First-principles data

Crystal  System  Theory  Result
gaseous MnBr  name: manganese monobromide  ωB97M-V//ωB97X-D3(BJ)  Mn 4s character of the orbital vacated on vertical ionization 68 %; Br 4p character of the orbital vacated on vertical ionization 18 %; ionized-orbital character not attributable to occupied free-atom shells (vertical ionization) 12 %; root-mean-square (RMS) radius of the orbital from which the electron is removed in vertical ionization 1.9 Å
gaseous Mn(OAc)  name: (acetato)manganese  ωB97M-V//ωB97X-D3(BJ)  Mn 4s character of the orbital vacated on vertical ionization 76 %; O 2p character of the orbital vacated on vertical ionization 9 %; ionized-orbital character not attributable to occupied free-atom shells (vertical ionization) 12 %; root-mean-square (RMS) radius of the orbital from which the electron is removed in vertical ionization 1.8 Å